DFT results

- model native oxide of W: a-WO3, 4.1 OH nm⁻², tetrakis(dimethylamido)hafnium adsorbed on a full inhibitor layer of bis(dimethylamino)dimethylsilane (bound by SiMe2(NMe2)2 + 2 H* → SiC4H13N* + C2H7N; 2.0 per nm²), less one molecule per cell,, 1.46 nm² cell: rev-vdW-DF2//r²SCAN+rVV10 (remark: not checked against measurements; one patch of a glass that a learned potential made) molecular adsorption energy (negative if bound) -0.82 eV
- zinc-blende GaAs, titanium at the gallium position (Ti_Ga), net spin 0 μB at charge +1 and 1 μB at charge 0: HISS (remark: such values missed their lab check) vertical emission energy if radiative (electron capture at charge +1) 1.48 eV, vertical photoionization energy (hole release from charge +1) 0.24 eV
- Ru(11-20) surface of hcp Ru with one chemisorbed C atom per cell, 80 Å² surface cell: LAK + Boltzmann transport (remark: the same calculation in r2SCAN missed its lab check) diffuseness 1 - p of electron scattering (share of drift momentum lost, 0 if specular) 0.724, added resistivity times thickness per surface of a thick film (averaged over current directions) 5.56 μΩ cm nm, added resistivity times thickness per surface of a thick film (current along [0001]) 2.93 μΩ cm nm, added resistivity times thickness per surface of a thick film (current along [1-100]) 8.19 μΩ cm nm, diffuse-scattering cross-section per defect 6.3 Å², rise in resistivity times thickness over the clean surface's, scaled to one defect per nm² 0.48 μΩ cm nm
- Al3Sc [Pm-3m], free-standing 2.16 nm diameter [100] nanowire, 88 atoms per repeat, as Al66Sc22: PBEsol on rescaled r²SCAN geometries (remark: not checked against measurements) excess energy over the bulk crystal (0 K) 0.326 eV/atom, excess energy per nominal surface area (0 K) 1.67 J/m²
- near-interface interstitial H atom in the Al2O3-on-Al0.25Ga0.75N(0001) stack, 1.2 Å into the amorphous Al2O3 from interface 1, the Ga face, (0001), of Al0.25Ga0.75N against Al2O3, bonded to 1 O at charge +1, bonded to 1 Al at charge -1, Fermi level at the VBM of Al0.25Ga0.75N, against H2 molecules: HSE06 hybrid DFT (remark: one site in one model; its depth differs with its charge; not checked against measurements) formation energy (charge -1) 4.40 eV
- scission of the Si-N bond of Si(NHSiH3)(NH2)2-NHSiH3 (a Si3N4 model cluster) by OH⁻ in aqueous solution, 3 further explicit waters, etchant at 1 mol/L, associative path: LC-ωPBE-D3(BJ)/SMD//B3LYP-D4 (remark: this method missed its lab check; ωB97M-V's Si-N barriers are far below those from measured etch rates) Gibbs energy barrier at 25 °C (largest rise from the reactants or any minimum reached first) 62.9 kJ/mol, log10 of the Eyring rate per bond in s⁻¹ (25 °C, 1 mol/L of etchant) 1.8
- Ti2SnC MAX phase [P63/mmc]: RPBE + Boltzmann transport (remark: the same calculation in r2SCAN missed its lab check) electron mean free path at 295 K, as ρλ over the phonon-limited resistivity (along a) 8.89 nm, electron mean free path at 295 K, as ρλ over the phonon-limited resistivity (along c) 9.30 nm, current-weighted electron mean free path at 295 K (along a) 9.52 nm, current-weighted electron mean free path at 295 K (along c) 9.75 nm
- InF3(01-12), reaction In* + F* + HBr(g) → InBr* + HF(g) at a top In atom (originally bonded to 6 F), 1.17 nm² cell: ωB97M-V//r²SCAN+rVV10 (remark: not checked against measurements) reaction energy of the ligand's uptake -0.51 eV
- InGaZnO4 quenched into the amorphous state at 270 K ps⁻¹, O atom (bonded to 1 In and 2 Ga; 3.19 Å from the defect) at an O vacancy (charge 0; the missing O was bonded to 2 In and 1 Ga; nearest metals Ga at 1.6 Å, In at 1.7 Å, In at 2.5 Å, In at 3.5 Å and In at 3.5 Å): r2SCAN meta-GGA (remark: such values missed their lab check; a learned potential made the glass) quadrupole coupling C_Q of ¹⁷O 6.13 MHz, field-gradient asymmetry η 0.36
- H⁻ + CF3⁺ ion-pair channel of gas-phase CHF3 under electron impact: ωB97M-V//ωB97X-D3(BJ) (remark: not checked against measurements) thermochemical threshold energy at 0 K 12.68 eV
- wurtzite GaN, nitrogen-hydrogen pair (N_i–H_i), in its lowest form at each charge: DD-r²SCAN (remark: not checked against measurements) lowest principal value of the elastic dipole (positive if it expands the crystal) (charge +1, Fermi level at the valence band top) 14.1 eV, middle principal value of the elastic dipole (positive if it expands the crystal) (charge +1, Fermi level at the valence band top) 14.8 eV, highest principal value of the elastic dipole (positive if it expands the crystal) (charge +1, Fermi level at the valence band top) 25.7 eV
- amorphous In-Ga-Zn oxide (In:Ga:Zn = 2:3:1), O atom (bonded to 1 In and 2 Ga; 3.54 Å from the defect) at an O vacancy holding one H (charge +1; as H on metal; the missing O was bonded to 1 In and 2 Ga; nearest metals Ga at 2.0 Å, In at 2.0 Å, Ga at 2.4 Å, Ga at 3.5 Å and Zn at 3.5 Å): LAK on r²SCAN geometries (remark: such values missed their lab check; a learned potential made the glass) quadrupole coupling C_Q of ¹⁷O 3.18 MHz
- solid Ir(C5H7O3)3 (C5H7O3 has SMILES COC(=O)C=C(C)[O-]), molecular crystal, space group P-1, 2 formula units per primitive cell, hypothetical packing copied from the Al analogue: rev-vdW-DF2 (remark: this method missed its lab check on differences between like compounds; this functional's sublimation energies depend on the pseudopotentials) static sublimation energy (no vibrations) 141.1 kJ/mol, sublimation enthalpy at 298 K (estimated as the static energy minus 2RT) 136.2 kJ/mol, energy to separate the crystal into unrelaxed molecules 150.5 kJ/mol, energy change of a free molecule on relaxing from its shape in the crystal -9.3 kJ/mol
- a-Si3N4 with 4.3 NH2/nm² and 4.3 NH/nm², reaction N-[C2H6ClSi]* + HfCl4 → N-HfCl3* + [C2H6ClSi]Cl at a full inhibitor layer of dichlorodimethylsilane (bound by SiMe2Cl2 + H* → SiC2H6Cl* + HCl; 2.6 per nm²), less one molecule per cell,, 1.16 nm² cell, gas at 10 Pa: transition-state theory on r²SCAN+rVV10 (remark: not checked against measurements; an unconfirmed saddle; its edge-sharing tetrahedra may be unusually reactive; one patch of a glass that a learned potential made; the slab has a lower form; with estimated vibrations) log10 of the net rate per site in s⁻¹, ignoring competing reactions (150 °C) -28.9, log10 of the net rate per site in s⁻¹, ignoring competing reactions (250 °C) -20.9, log10 of the net rate per site in s⁻¹, ignoring competing reactions (350 °C) -16.6
- CH3C(CH3)N adsorbed on the Co/Si-terminated CoSi(100) surface: RPBE//rev-vdW-DF2 (remark: the same calculation in rev-vdW-DF2 missed its lab check) formation energy (against CH4(g), NH3(g) and H2(g)) 2.89 eV
- 2H-MoS2, beryllium at the molybdenum position (Be_Mo): r²SCAN+rVV10 with HSE06 band edges (remark: a further charge may be stable) highest stable charge 0.00 e, lowest stable charge -2 e
- reaction CFI2(g) → CFI(g) + I(g): B2GP-PLYP-D3(BJ)//ωB97X-D3(BJ) (remark: not checked against measurements) bond dissociation energy at 0 K 1.52 eV
- In-Zn-O in the amorphous phase (In:Zn at. ratio 2:1), Zn atom (neighbours O at 1.99, 2.02 and 2.04 Å; H at 1.62 Å; nearest metal In at 2.90 Å; 1.62 Å from the defect) at an O vacancy holding one H (charge +1; as H on metal; the missing O was bonded to 3 In and 1 Zn; nearest metals Zn at 1.8 Å, In at 2.1 Å, In at 2.3 Å, In at 2.6 Å and In at 3.4 Å): HSE06 ΔSCF on r²SCAN geometries (remark: not checked against measurements; a learned potential made the glass; without the cell's charged background, about 0.2 eV higher per unit of positive charge) core-level Zn 2p binding-energy shift (relative to its element's mean in the defect-free film) 0.33 eV
- aqueous equilibrium [In(H2O)6]³⁺ + CN⁻ ⇌ [In(CN)(H2O)6]²⁺, ligand, in any protonation state: cyanide: LC-ωPBE-D3(BJ)/SMD//B3LYP-D4 with no outer waters (remark: the same calculation in ωB97M-V/SMD missed its lab check; the method's mean absolute error on like measurements is 8.8 log units) log10 of the binding constant at 25 °C 12.3
- LuHCl [#166], r2SCAN structure: HSE06 + Boltzmann transport with a constant mean free path (remark: not checked against measurements; without dispersion, so weakly bound layers or chains may lie too far apart) transverse orbital magnetoresistance Δρ/ρ (averaged over three axes, with field times mean free path at 100 T nm) 1.0 %, transverse orbital magnetoresistance Δρ/ρ (averaged over three axes, with field times mean free path at 1000 T nm) 68 %, longitudinal orbital magnetoresistance Δρ/ρ (averaged over three axes, with field times mean free path at 100 T nm) 0.13 %, longitudinal orbital magnetoresistance Δρ/ρ (averaged over three axes, with field times mean free path at 1000 T nm) 2.1 %
- amorphous In-Ga oxide (In:Ga = 1:5), O atom (bonded to 1 In and 3 Ga; 2.78 Å from the defect) at an O vacancy (charge 0; the missing O was bonded to 1 In and 2 Ga; nearest metals In at 1.5 Å, Ga at 1.8 Å, Ga at 2.5 Å, Ga at 3.4 Å and Ga at 3.7 Å): HSE06 on r²SCAN geometries (remark: such values missed their lab check; a learned potential made the glass; the sign means little, as η is near 1) quadrupole coupling C_Q of ¹⁷O 3.19 MHz
- a free-standing (001) film of 8 cation layers cut from tetragonal (P42/nmc) Hf0.5Zr0.5O2, indexed on a 3.6 × 3.6 × 5.2 Å cell, Hf and Zr in alternate planes, with 2 × (O replaced by 2 F) on each face per 26 Å² cell: r²SCAN+rVV10 (remark: not checked against measurements; the film left that phase as it relaxed, and what it became depends on the search; the k-mesh can miss a band edge) ionisation energy (mean of both faces) 8.60 eV, electron affinity (mean of both faces) 3.92 eV, calculated band gap (counting any surface states) 4.68 eV
- isolated neutral Pd–Ir diatomic system, lowest electronic state found, relative to the separate atoms: scalar-relativistic r²SCAN (remark: not checked against measurements; lacks spin-orbit coupling, which matters here) interaction energy (1.1 Å apart) 155.3 eV, interaction energy (1.2 Å apart) 96.55 eV, interaction energy (1.3 Å apart) 59.98 eV, interaction energy (1.4 Å apart) 36.41 eV, interaction energy (1.5 Å apart) 21.49 eV, interaction energy (1.6 Å apart) 12.12 eV
- gaseous Pt(CO)3(CNMe), CNMe: methyl isocyanide: PBE0-D3(BJ) dipole moment 6.01 D, HOMO energy -6.88 eV, calculated HOMO-LUMO gap 6.33 eV, zero-point energy 185.6 kJ/mol, standard entropy at 298 K 475 J/(mol K), harmonic wavenumber of the strongest infrared band 2111 cm-1